Simulation summary

Within RPBE, diffusion of the pair of substitutional S and a vacancy on Ir sites along the Σ5 (310)[001] symmetric tilt grain boundary in CsCl-type IrAl (remark: not checked against measurements) is found to have a defect segregation energy, E$_{seg}$, from the IrAl bulk to the boundary (negative for attraction) of -1.11 eV.